DFT results

| formula | space group | functional | remark | formation energy referenced to the C2/c phases of YWN₃ and LuWN₃ [meV/atom] |
|---|---|---|---|---|
| Lu₃N₁₂W₄Y | C2 | GGA-PBEsol | - | 6.269 |
| LuN₁₂W₄Y₃ | C2 | optPBE-vdW | doubtful: it includes the strain energy of another functional's geometry | -4.817 |